DFT results

| formula | space group | functional | electron–phonon mass-enhancement parameter λ | relative contribution of the three lowest phonon branches to λ [%] | superconducting critical temperature T_c in the absence of 4f moments [K] | superconducting transition temperature from an anisotropic calculation without 4f moments [K] | Sommerfeld constant γ including the electron-phonon factor (1 + λ) [mJ/(K² mol of formula units)] | DOS at E_F summed over both spin channels [per eV per atom] |
|---|---|---|---|---|---|---|---|---|
| rhombohedral Er4YAl15 | #166 | r²SCAN | 0.27 | 10 | 0.00 | 0.00 | 16 | 0.26 |